{"compound": "gaseous Sc(C5H4SiMe3)3 (C5H4SiMe3 has SMILES C[Si](C)(C)c1cc[cH-]c1)", "system": "from the crystal with space group Pbca, 8 formula units per primitive cell, hypothetical packing copied from the Lu analogue", "method": "r2SCAN on an unrelaxed geometry taken from a crystal", "energy of the S = 1 state relative to the S = 0 state [kJ mol⁻¹]": 186}